{"compound": "HfZrTi2Se8", "space_group": "C2/m", "system": "sheet, 1 layer", "method": "MS-PBEl", "E_vac − E_CBM [eV]": 5.18}
{"compound": "Ga2Al2NP3", "space_group": "Cm", "system": "(010) face, thickness t = 3.7 Å", "method": "WC", "E_vac − E_CBM [eV]": 3.58}